Computed values

clean tungsten-terminated WC(0001), reaction Hf(NMe2)4 → C8H23HfN4* + H* (by C-H scission; Hf(NMe2)4 = tetrakis(dimethylamido)hafnium) at a full inhibitor layer of aniline (bound by aniline → C6H6N* + ½ H2; 3.4 per nm²), lateral cell area: 0.88 nm²
functional: rev-vdW-DF2//r2SCAN+rVV10
remark: not checked against measurements; crowded by its periodic images; from a constrained structure, not a true saddle; the layer has a lower form
activation barrier (from the adsorbed state): 2.23 eV

clean c-TaN(100), distorted, reaction Ru(EtCp)2 → C14H17Ru* + H* (by C-H scission, on the surface's metal atoms; Ru(EtCp)2 = bis(ethylcyclopentadienyl)ruthenium), lateral cell area: 1.54 nm²
functional: rev-vdW-DF2//r2SCAN+rVV10
remark: r2SCAN+rVV10 missed its lab check on barriers; a higher saddle may lie on the way; a structure isn't fully relaxed; its electronic state is in doubt; the ideal slab's distortion is peculiar to this cell
activation barrier (from the adsorbed state): 1.08 eV
transition-state energy (relative to the separated reactants): 0.18 eV

(2×1)-reconstructed Si$_{0.5}$Ge$_{0.5}$(100) with each dimer atom capped by one H, reaction Si-H* + Hf(NMe2)4 → Si-NMe2* + HfH(NMe2)3 (Hf(NMe2)4 = tetrakis(dimethylamido)hafnium), lateral cell area: 1.22 nm²
functional: rev-vdW-DF2//r2SCAN+rVV10
remark: r2SCAN+rVV10 missed its lab check on barriers; an approximate top, which may be no true saddle; one random arrangement of the alloy
activation barrier (from the adsorbed state): 0.73 eV
transition-state energy (relative to the separated reactants): 0.10 eV

a-HfO$_{2}$ slab with 6.7 surface OH per nm², reaction CoCp2 → Co(C5H5)* + C5H5* (CoCp2 = bis(cyclopentadienyl)cobalt), lateral cell area: 1.19 nm²
functional: r2SCAN+rVV10
remark: this method missed its lab check on barriers; a lower path may exist; a spin crossing wasn't calculated; a structure isn't fully relaxed; its electronic state is in doubt; one patch of a glass that a learned potential made; the path was followed in a higher electronic state; the saddle covers only part of the step
activation barrier (from the adsorbed state): 1.68 eV
transition-state energy (relative to the separated reactants): 0.63 eV

clean Rh(111), reaction SiMe3(NMe2) → SiMe3* + NMe2* (SiMe3(NMe2) = (dimethylamino)trimethylsilane), lateral cell area: 0.99 nm²
functional: RPBE//r2SCAN+rVV10
remark: r2SCAN+rVV10 missed its lab check on barriers; from a constrained structure, not a true saddle; its electronic state is in doubt; r2SCAN+rVV10's magnetism here may be an artefact
activation barrier (from the adsorbed state): 0.13 eV
transition-state energy (relative to the separated reactants): 0.77 eV

clean Co(0001), reaction CoCp(CO)2 → Co(CO)2* + C5H5* (CoCp(CO)2 = dicarbonyl(cyclopentadienyl)cobalt), lateral cell area: 0.84 nm²
functional: r2SCAN+rVV10
remark: this method missed its lab check on barriers; a higher saddle may lie on the way; a lower path may exist; a structure isn't fully relaxed; an unconfirmed saddle; other bonds change too
activation barrier (from the adsorbed state): 0.03 eV
transition-state energy (relative to the separated reactants): -2.69 eV
largest barrier from a minimum on the path itself: 0.10 eV

a-SiO$_{2}$ slab with 4.1 surface OH per nm², reaction O-H* + Mn(iPr-amd)2 → O-Mn(iPr-amd)* + HiPr-amd (Mn(iPr-amd)2 = bis(N,N'-diisopropylacetamidinato)manganese) at a full inhibitor layer of (dimethylamino)trimethylsilane (bound by SiMe3(NMe2) + H* → SiC3H9* + C2H7N; 2.8 per nm²), less one molecule per cell,, lateral cell area: 1.45 nm²
functional: HSE06-D3(BJ)//r2SCAN+rVV10
remark: not checked against measurements; crowded by its periodic images; one patch of a glass that a learned potential made; the slab has a lower form
activation barrier (from the adsorbed state): 0.69 eV

(0001)-oriented β-Si$_{3}$N$_{4}$ surface exposing 6.0 Si-H sites/nm² and 6.0 NH sites/nm², reaction Si-H* + Ru(dmbd)(CO)3 → Si-Ru(CO)3(dmbd·H)* (Ru(dmbd)(CO)3 = tricarbonyl(2,3-dimethylbutadiene)ruthenium), lateral cell area: 1.50 nm²
functional: HSE06-D3(BJ)//r2SCAN+rVV10
remark: r2SCAN+rVV10 missed its lab check on barriers
activation barrier (from the adsorbed state): 1.86 eV
transition-state energy (relative to the separated reactants): 1.13 eV

clean Ta(110), reaction Ru(tmm)(CO)3 → C7H5O3Ru* + H* (by C-H scission; Ru(tmm)(CO)3 = tricarbonyl(trimethylenemethane)ruthenium), lateral cell area: 1.23 nm²
functional: optB88-vdW//r2SCAN+rVV10
remark: r2SCAN+rVV10 missed its lab check on barriers; the adsorbed molecule has a nearly broken bond
activation barrier (from the adsorbed state): 0.64 eV

TiN(111) capped with a complete F layer in place of the next N layer, reaction F* + Hf(NEtMe)4 → NEtMe* + HfF(NEtMe)3 (Hf(NEtMe)4 = tetrakis(ethylmethylamido)hafnium), lateral cell area: 0.93 nm²
functional: r2SCAN+rVV10
remark: this method missed its lab check on barriers; a higher saddle may lie on the way; a structure isn't fully relaxed; crowded by its periodic images
activation barrier (from the adsorbed state): 1.87 eV
transition-state energy (relative to the separated reactants): 0.88 eV

a-Al$_{2}$O$_{3}$ slab with 7.2 surface OH per nm², reaction C8H11O3Si* + H* → C8H12O3Si at a full inhibitor layer of trimethoxy(phenyl)silane (bound by SiPh(OMe)3 + H* → SiC8H11O2* + CH4O; 1.8 per nm²), lateral cell area: 1.11 nm²
functional: optB88-vdW//r2SCAN+rVV10
remark: r2SCAN+rVV10 missed its lab check on layers' densities and losses; one patch of a glass that a learned potential made; the slab has a lower form
activation barrier: 0.58 eV
reaction energy (to the adsorbed products): 0.55 eV
reaction energy (to the separated products): 2.18 eV
desorption energy of the gaseous product: 1.63 eV

clean Pt(111), reaction C4H10O3P* → C4H9O3P + H* at a full inhibitor layer of butylphosphonic acid (bound by BuPO3H2 → PC4H10O3* + ½ H2; 4.8 per nm²), lateral cell area: 1.67 nm²
functional: rev-vdW-DF2//r2SCAN+rVV10
remark: r2SCAN+rVV10 missed its lab check on layers' densities and losses; the reference surface relaxed to a lower form
activation barrier: 0.85 eV
reaction energy (to the adsorbed products): 0.57 eV

bare Ru(0001), reaction C8H10N* + H2O → PhNMe2 + OH* at a full inhibitor layer of N,N-dimethylaniline (bound by PhNMe2 → C8H10N* + ½ H2; 1.9 per nm²), 1.57 nm² cell
functional: r2SCAN+rVV10
remark: this method missed its lab check on layers' densities and losses; a higher saddle may lie on the way
activation barrier (from the adsorbed state): 0.98 eV
transition-state energy (relative to the separated reactants): 0.51 eV

bare Mo(110), reaction C5H13O2Si* + H2 → C5H14O2Si + H* at a full inhibitor layer of trimethoxy(propyl)silane (bound by Si(nPr)(OMe)3 → SiC5H13O2* + CH2O* + ½ H2; 2.0 per nm²), 1.54 nm² cell
functional: RPBE//r2SCAN+rVV10
remark: r2SCAN+rVV10 missed its lab check on layers' densities and losses; a lower path may exist; an unconfirmed saddle; the saddle may be that of another motion
activation barrier (from the adsorbed state): 1.13 eV
transition-state energy (relative to the separated reactants): 1.16 eV

hydroxylated monoclinic ZrO2(-111), with 4.5 bridging OH per nm², carrying the product of Ru(chd)(CO)3 → Ru(chd)(CO)2* + CO, reaction Ru(chd)(CO)2* + H2 → Ru(chd)(CO)(H2)* + CO, lateral cell area: 1.33 nm²
functional: HSE06-D3(BJ)//r2SCAN+rVV10
remark: not checked against measurements
activation barrier (from the adsorbed state): 1.38 eV
transition-state energy (relative to the separated reactants): 1.24 eV
reaction energy (from the separated reactants to the adsorbed products): 0.89 eV
reaction energy (from the separated reactants to the separated products): 1.24 eV
desorption energy of the gaseous product: 0.35 eV

amorphous MoO3 with 4.1 OH per nm² (a model of molybdenum's native oxide), reaction Ru(EtCp)2 → C14H17Ru* + H* (by C-H scission; Ru(EtCp)2 = bis(ethylcyclopentadienyl)ruthenium) at a full inhibitor layer of ethanol (bound by EtOH + OH* → C2H5O* + H2O; 3.4 per nm²), less one molecule per cell,, 1.46 nm² cell
functional: HSE06-D3(BJ)//r2SCAN+rVV10
remark: not checked against measurements; from a constrained structure, not a true saddle; its electronic state is in doubt; one patch of a glass that a learned potential made; the adsorbed precursor is ionized, so this holds only at about one per cell
activation barrier (from the adsorbed state): 1.41 eV

bare Cu(111), reaction C2H5S* → C2H4 + SH* at a full inhibitor layer of ethanethiol (bound by EtSH → C2H5S* + ½ H2; 6.1 per nm²), 1.48 nm² cell
functional: optB88-vdW//r2SCAN+rVV10
remark: r2SCAN+rVV10 missed its lab check on layers' densities and losses; a lower path may exist
activation barrier: 1.63 eV

amorphous WO3 with 4.1 OH per nm² (a model of tungsten's native oxide), carrying the product of MoO2(acac)2 → MoO2(acac)* + acac*, reaction MoO2(acac)* + H2 → MoHO2* + Hacac, lateral cell area: 1.46 nm²
functional: HSE06-D3(BJ)//r2SCAN+rVV10
remark: not checked against measurements; one patch of a glass that a learned potential made; the precursor's own reaction is doubtful
activation barrier (from the adsorbed state): 1.08 eV
transition-state energy (relative to the separated reactants): 0.99 eV
reaction energy (from the separated reactants to the adsorbed products): 0.76 eV

amorphous Si2N2O with 1.7 NH2, 3.4 OH and 3.4 NH per nm², reaction O-H* + Hf(MeCp)2Me(OMe) → O-Hf(MeCp)2Me* + MeOH (Hf(MeCp)2Me(OMe) = methoxo(methyl)bis(methylcyclopentadienyl)hafnium), 1.18 nm² cell
functional: ωB97M-V//r2SCAN+rVV10
remark: r2SCAN+rVV10 missed its lab check on barriers; its edge-sharing tetrahedra may be unusually reactive; one patch of a glass that a learned potential made; the slab has a lower form
activation barrier (from the adsorbed state): 0.70 eV
transition-state energy (relative to the separated reactants): -0.56 eV

a-Ta$_{2}$O$_{5}$ with chemisorbed Mo(NtBu)2(NMe2) (OH: 4.7 nm⁻², bound through O, formed from Mo(NtBu)2(NMe2)2 + O-H* with HNMe2 released), reaction Mo(NtBu)2(NMe2)* + H2 → MoH(NtBu)(NHtBu)(NMe2)*, lateral cell area: 1.27 nm²
functional: optB88-vdW//r2SCAN+rVV10
remark: not checked against measurements; one patch of a glass that a learned potential made; the reference surface relaxed to a lower form; the slab has a lower form
activation barrier (from the adsorbed state): 1.51 eV
transition-state energy (relative to the separated reactants): 1.43 eV
reaction energy (from the separated reactants to the adsorbed products): -0.07 eV

clean W(110), reaction Mo(cht)(CO)3 → C10H7MoO3* + H* (by C-H scission; Mo(cht)(CO)3 = tricarbonyl(cycloheptatriene)molybdenum) at a full inhibitor layer of butanethiol (bound by BuSH → C4H9S* + ½ H2; 6.1 per nm²), lateral cell area: 1.48 nm²
functional: r2SCAN+rVV10
remark: not checked against measurements; from a constrained structure, not a true saddle; its electronic state is in doubt; the inhibitors move aside, over an unknown barrier
activation barrier (from the adsorbed state): 7.17 eV

Cl-terminated Si(100)-(2×1), one Cl per surface dimer atom, reaction Cl* + MoOCl4 → MoOCl5* (bound by one of its O in the place of that Cl), lateral cell area: 1.18 nm²
functional: r2SCAN+rVV10
remark: this method missed its lab check on barriers
activation barrier (from the adsorbed state): 1.05 eV
transition-state energy (relative to the separated reactants): 0.60 eV

amorphous TiO₂ with an OH density of 4.1 nm⁻² and an adsorbed O-Mo(CO)₃(cht·H)* left by O-H* + Mo(cht)(CO)₃, reaction Mo(CO)3(cht·H)* + H2 → MoH(CO)3* + cht·H2, 1.46 nm² surface unit cell
functional: r2SCAN+rVV10
remark: not checked against measurements; one patch of a glass that a learned potential made
activation barrier (from the adsorbed state): 1.16 eV
transition-state energy (relative to the separated reactants): 1.03 eV
reaction energy (from the separated reactants to the adsorbed products): 0.04 eV
reaction energy (from the separated reactants to the separated products): 0.91 eV
reaction energy (from the separated reactants to the separated products, with the surface annealed): 0.25 eV
desorption energy of the gaseous product: 0.87 eV

Cu2O(100) with 5.6 bridging OH per nm² (a model of copper's native oxide), carrying the product of O-H* + MoF6 → O-MoF5* + HF, reaction MoF5* + H2 → MoHF4* + HF, 1.43 nm² cell
functional: HSE06-D3(BJ)//r2SCAN+rVV10
remark: not checked against measurements; a lower path may exist; a spin crossing wasn't calculated; its electronic state is in doubt; the precursor's own reaction is doubtful; the saddle covers only part of the step
activation barrier (from the adsorbed state): 1.09 eV
transition-state energy (relative to the separated reactants): 1.00 eV